We ran rSCAN on tin carbide (SnC) in #194 and found that its calculated electronic band gap is 0.2 eV.